First-principles data

monoclinic HfO₂ (011) twin boundary, N on O site (substituting on the most compressed O site, charge -1, one solute atom per 1.13 nm²) was studied in DFT (r2SCAN) (remark: not checked against measurements; no finite-size charge correction; the two grains differ in potential), where its energy of the segregated solute minus that of the solute on a substitutional site in bulk HfO₂ equals -0.19 eV.